Calculated properties

| Formula | Symmetry | Method | Result |
|---|---|---|---|
| BaLaMg2In2 | P-3m1 | r2SCAN | per-atom electron population of the occupied Ba(5p) states 6.0; centroid of the occupied Ba 5p PDOS (E<sub>F</sub> = 0) -14.24 eV; per-atom electron population of the occupied La(5d) states 2.6; centroid of the occupied La 5d PDOS (E<sub>F</sub> = 0) -1.77 eV; per-atom electron population of the occupied La(4f) states 0.1; centroid of the occupied La 4f PDOS (E<sub>F</sub> = 0) -0.87 eV |
| AuMgKSe<sub>2</sub> | Cmme, No. 67 | r2SCAN+rVV10 | per-atom electron population of the occupied K(3p) states 6.0; potassium 3p band centre (filled states only, valence band top at zero) -13.83 eV; per-atom electron population of the occupied Au(5d) states 9.6; gold 5d band centre (filled states only, valence band top at zero) -3.11 eV; per-atom electron population of the occupied Se(4p) states 5.1; selenium 4p band centre (filled states only, valence band top at zero) -2.08 eV |